## ZrCr6Ge6 (P6/mmm), (10-11) surface, 3.8 Å film
LDA results
E_vac − EF: 4.52 eV

## ScAu5 (C2/m, #12), (010) facet, 8.1 Å film
BLYP results
E_vac − EF: 4.24 eV